DFT results

[DFT-HSE06] CaSnS2 (I41/amd): computed smallest valence-to-conduction band separation at the same k-point = 1.03 eV
[DFT-r2SCAN] rhombohedral Li2PdAu2 (R-3m): calculated density = 11.23 g/cm^3, energy relative to the most stable decomposition products = 114 meV atom⁻¹, E_coh = 3.17 eV per atom, electronic DOS g(EF) = 0.24 per eV per atom
[r²SCAN+rVV10] Pt2SbTe (P-6m2): magnetic moment = 0.00 Bohr magnetons per atom
[r²SCAN+rVV10, from the optical spectrum] orthorhombic TaNbN2Cl2 (Pmm2): intraband plasma frequency = 3.89 eV
[DFT-r2SCAN] cubic NaPb3 (Pm-3m): magnetic moment = 0.00 Bohr magnetons per atom
[r²SCAN+rVV10] Ho2CuSb4 (C2/m): E_f = -0.76 eV per atom
[a learned potential] monoclinic WReTe2 (Pm), pair: Re W: lowest two-atom swap energy from a machine-learned potential = -0.03 eV
[r²SCAN+rVV10] K3Sr2As3 (I-42m): calculated density = 3.38 g/cm^3, energy relative to the most stable decomposition products = 70 meV atom⁻¹, E_coh = 2.82 eV per atom
[DFT-HSE06] KMgH3 (Pm-3m): computed smallest valence-to-conduction band separation at the same k-point = 5.82 eV, calculated density = 1.72 g/cm^3, energy relative to the most stable decomposition products = -14 meV atom⁻¹
[r²SCAN, of the electrons alone, at long wavelengths] monoclinic Tl2Te3 (Cc): Δn = 1.289, index of refraction (n) = 4.277
[DFT-r2SCAN] tetragonal Ti2BeAl2 (I4/mmm) (remark: the magnetic order is undecided): magnetic moment = 0.22 Bohr magnetons per atom
[PBEsol, quasi-harmonic to first order] rhombohedral NbB2 (R-3m): orientationally averaged linear TEC α at room temperature (GGA-PBEsol) = 4.5 10⁻⁶/K, linear thermal expansivity α averaged from 300 K to 1000 K using the PBEsol functional = 6.1 10⁻⁶/K, PBEsol Grüneisen parameter γ at room temperature = 1.34 [experiment: NbB2 (P6/mmm): linear thermal expansion coefficient 8 10⁻⁶/K]